{"formula": "Ca4PdCu", "sg": "C2/c", "xc": "r²SCAN", "lightness (L*)": 87, "CIELAB a*": -6, "b* coordinate in CIELAB colour space": 19, "CIELAB chroma": 20}
{"formula": "CoPt4Cu", "sg": "P4/mmm", "xc": "r²SCAN", "unsigned quadrupole coupling constant (QCC) of Cu [MHz]": 6.07, "max. NQR freq. (Cu) [MHz]": 3.04}